{"formula": "HfZrI₈", "sg": "C2, #5", "xc": "DFT-r2SCAN", "ΔHf [eV/atom]": -1.07}
{"formula": "Mg₄HfPd₄Al", "sg": "Cmmm, #65", "xc": "DFT-r2SCAN", "density [g/cm^3]": 7.15, "energy above the convex hull of competing phases [meV per atom]": 32, "atomization energy per atom [eV/atom]": 3.98, "Fermi-level density of states [per eV per atom]": 0.39}
{"formula": "Sr₂ZrSnO₆", "sg": "P2₁/c, #14", "case": "interstitial copper atom", "xc": "the study of a defect (r²SCAN, against HSE06's band edges)", "defect formation energy E_f (EF at midgap, most favorable chemical potentials) [eV]": 3.29, "copper interstitial defect formation energy relative to the pure element, with the Fermi level at midgap [eV]": 3.29}
{"formula": "(001)-oriented Ni₉Si surface", "sg": "Cmmm, #65", "xc": "DFT-r2SCAN", "surface energy [J/m^2]": 2.49}
{"formula": "Cs₂SnF₄", "sg": "Pmmn, #59", "xc": "DFT-r2SCAN", "total magnetic moment per atom [μ_B/atom]": 0.00}
{"formula": "KFe₁₁O₁₇", "sg": "P6₃/mmc, #194", "xc": "r²SCAN+U", "shear modulus [GPa]": 47, "E-modulus [GPa]": 126}
{"formula": "LaCo₃", "sg": "Pnma, #62", "xc": "DFT-r2SCAN", "atomic volume [Å³ per atom]": 17.3}
{"formula": "Mn₂FeN₃", "sg": "C2/c, #15", "xc": "DFT-r2SCAN", "ΔHf [eV/atom]": -0.41}
{"formula": "gadolinium metaborate", "sg": "R3, #146", "xc": "DFT-HSE06", "calculated lowest direct bandgap [eV]": 6.78}
{"formula": "ScCo₂B₂", "sg": "I4/mmm, #139", "xc": "DFT-r2SCAN", "bulk modulus B [GPa]": 184}
{"formula": "Ba₃Pt₇Ag₈", "sg": "P6̄2m, #189", "case": "neutral platinum vacancy, platinum chemical potential at its upper limit", "xc": "DFT-r2SCAN", "formation energy E_f [eV]": 0.79}
{"formula": "Cr3Si-type Ta₃Si", "case": "elements: metals", "xc": "DFT-r2SCAN", "formation energy E_f of the most favorable swap defect between two different elements [eV]": 0.82}
{"formula": "(101)-oriented sulphur trioxide surface", "sg": "P2₁2₁2₁, #19", "xc": "DFT-r2SCAN", "surface energy [J/m^2]": 0.03}
{"formula": "(100)-oriented BaLa₂Te₄ surface", "sg": "I4̄2d, #122", "xc": "r²SCAN+rVV10", "remark": "may be polar", "surface energy [J/m^2]": 0.78}
{"formula": "CdZn(NH₂)F₃", "sg": "Pmn2₁, #31", "xc": "DFT-r2SCAN", "stabilisation energy of the self-trapped hole relative to the delocalised hole [eV]": 1.22, "depth of the in-gap state of the self-trapped hole [eV]": 2.68}
{"formula": "Ba₂Ir₃Ge₃", "sg": "P6₃/mcm, #193", "xc": "r²SCAN+rVV10", "total magnetic moment per atom [μ_B/atom]": 0.00}